DFT results

- HBr on the bare RuO$_{2}$(110) surface, coverage 0.85 per nm², reacted: split into Br (on Ru) and H (on O), 1 Br-H bond opened: vdW-DF2 shortest bond from adsorbate Br to surface Ru 2.55 Å